First-principles data

[r2SCAN+rVV10] orthorhombic Li2PtSe2 (Immm): mass density = 5.85 g cm⁻³, cohesive energy = 3.80 eV/atom
[PBEsol] tetragonal Hf2ReIr (P4/mmm): ρ(300 K) = 10.7 micro-ohm cm
[r²SCAN] Na3TmHg2Pb2 (P4/mmm): volume per atom = 26.2 Å3/atom
[r²SCAN] rhombohedral Li2Ca2(CO3)3 (R32): ω_max(Γ) without LO-TO splitting = 1449 cm^-1, ν (strongest IR line) = 1425 cm^-1, relative contribution of the strongest band to the total infrared intensity = 66 %, integrated intensity of the strongest infrared band = 7403 km/mol per formula unit, summed intensity of all IR-active modes per unit volume = 59.92 km/mol per Å³
[r²SCAN] orthorhombic LiNiAs (Pnma): formation energy ΔE_cp relative to the most competing phases = -21 meV per atom, DOS at the Fermi level = 0.47 per eV per atom
[r2SCAN with spin-orbit coupling] Sr5Sn3TeBr14 (Imm2): Rashba parameter at the conduction band minimum (r2SCAN) = 0.30 eV Å, uniaxial spin fraction at the CB edge (r2SCAN) = 99 %, overall single-axis fraction of the CBM spin texture (r2SCAN) = 99 %, valley splitting at the valence band maximum (r2SCAN) = 0.000 meV
[r2SCAN, of the electrons alone, at long wavelengths] orthorhombic potassium stannate (Pnma): optical index n = 1.714, birefringence = 0.124
[r2SCAN+U] orthorhombic Li2VO3 (Fddd): E_form = -2.46 eV/atom
[PBEsol] cubic La6Pb2HO (Fm-3m): volume per atom = 25.6 Å3/atom
[HSE06] monoclinic CuGeSiP3 (Cc): calculated VBM–CBM gap = 0.88 eV
[r2SCAN+rVV10] trigonal Ta2SiCS4 (P-3m1): E_form = -0.92 eV/atom
[r²SCAN] orthorhombic Cu3PSe3S (Pmn2_1): electronic dielectric permittivity ε_el (r2SCAN meta-GGA) = 10.91
[r2SCAN+rVV10] tetragonal Cs2TlSbI6 (I4/m): volume per atom = 47.3 Å3/atom
[r²SCAN] orthorhombic NaAuTe (Pmma): magnetization M = 0.00 μB/atom
[r2SCAN+rVV10] monoclinic Na5Co2Al3O10 (C2/m): low-frequency dielectric constant = 7.8
[r²SCAN] Mg5ScAl7Si5N18 (P1): E_form = -1.49 eV/atom